plumbojarosite (PbFe6(SO4)4(OH)12): theory against experiment

Density: calculated: r2SCAN+U+rVV10 3.65 g/cm³ | measured: 3.64 g/cm³ (plumbojarosite)